DFT results

Within PBEsol, CaGaGe (P6_3/mmc) is found to have a formation energy of -0.57 eV per atom.
K2BaSnTe4 (I-42m) was studied in r²SCAN+rVV10, where its net magnetic moment equals 0.00 μB per atom.
Cs3Zn2CoF9 (R-3m) was studied in r²SCAN+U (remark: the magnetic order is undecided), where its net magnetic moment equals 0.20 μB per atom.
Within r²SCAN+U+rVV10, NaCaMnF6 (P21) (remark: the magnetic order is undecided) is found to have a net magnetic moment of 0.00 μB per atom.
Within PBE, KLu2F7 (Cmmm) is found to have a formation energy of -3.81 eV per atom.
Within r²SCAN+rVV10, Tl2HgCl4 (P4/mmm) is found to have a density of 5.73 g/cm³, an energy above competing phases of 91 meV/atom and a cohesive energy of 2.52 eV/atom.
Within r2SCAN, kappa-phase Hf9Mo4Ge is found to have a formation energy of -0.23 eV per atom.
Within r2SCAN, CdAs2O6 (P-31m) is found to have a formation energy of -1.41 eV per atom.
KIrO3 (Cmcm) was studied in HSE06, where its calculated band gap equals 0.60 eV.
indium(I) bromide (Cmcm) was studied in derived from G₀W₀@HSE06, where its widening of HSE06's gap by G0W0 equals 0.68 eV.
Ba2HfGeO6 (Fm-3m) was studied in HSE06, where its calculated least direct gap equals 5.96 eV, its calculated band gap with spin-orbit coupling equals 5.90 eV, its density equals 7.92 g/cm³ and its energy above competing phases equals 72 meV/atom.
Within HSE06, KPdAlBr6 (P21/m) is found to have a calculated least direct gap of 2.35 eV.
Within r2SCAN, PbZrS3 (Pnma) is found to have a bulk modulus of 80 GPa.
Within PBE force theorem, YMn2Co3 (P6/mmm) (transition: Curie) is found to have a Curie-Weiss temperature by the force theorem of 566 K, a magnon bandwidth by the force theorem of 500 meV and a spin-wave stiffness by the force theorem of 254 meV Å².
LaH(CN2) (P2_1/m) was studied in r²SCAN, on the structure from r²SCAN+rVV10, of the electrons alone, where its refractive index in r2SCAN equals 2.184 and its birefringence in r2SCAN equals 0.578.
TlCl2 (R3m) was studied in r²SCAN+rVV10, where its volume equals 39.6 Å³ per atom.
cubic vacancy-ordered double perovskite rubidium hexaiodotellurate was studied in r2SCAN, where its formation energy equals -0.89 eV per atom.
Within rev-vdW-DF2, cesium selenide (I4/mmm) is found to have a volume of 49.2 Å³ per atom.
monoclinic Dy2O3 (C2/m) (gap: HSE06, wavelength: 589, thickness: 500) was studied in PBE (remark: 4f levels left out), where its calculated Kane energy of the transition across the least direct gap equals 0.02 eV.
Mn2BrCl3 (P21) was studied in r²SCAN+U, where its density equals 3.44 g/cm³ and its energy above competing phases equals 29 meV/atom.
Within r²SCAN+rVV10, Na2ZrAs2 (I4_1/acd) (no spin) is found to have a volume of 27.0 Å³ per atom.
Within r²SCAN+U, Mn2SnVO6 (P1) is found to have a volume of 11.4 Å³ per atom.
Within PBE, LiGdCl4 (I4_1/a) is found to have a density of 3.61 g/cm³, an energy above competing phases of 26 meV/atom and a cohesive energy of 3.99 eV/atom.
Within r²SCAN+rVV10, HgAu2SiTe4 (I-4) is found to have a volume of 30.4 Å³ per atom.
TiVN (Pnma) was studied in r2SCAN, where its bulk modulus equals 235 GPa.
Within r2SCAN, Y2BeSi3 (P6/mmm) is found to have a net magnetic moment of 0.00 μB per atom.
Within HSEsol, ordered Sr0.25Ca0.75S (Cmmm) is found to have a net magnetic moment of 0.00 μB per atom.
dilithium tetrachlorocuprate (C2/m) was studied in r²SCAN+rVV10, where its net magnetic moment equals 0.00 μB per atom.
Within r2SCAN, Co2NiB (Pnma) is found to have a density of 8.40 g/cm³, an energy above competing phases of 41 meV/atom, a cohesive energy of 5.21 eV/atom and a states at Fermi level of 0.81 per eV per atom.
Within r2SCAN, NaPrO2 (I4_1/amd) (remark: 4f moments left out) is found to have a net magnetic moment of 0.00 μB per atom.
Within r2SCAN, Ag3NbTe4 (P-43m) is found to have a volume of 33.2 Å³ per atom.
TaBeB (P-6m2) was studied in PBE, where its bulk modulus equals 244 GPa.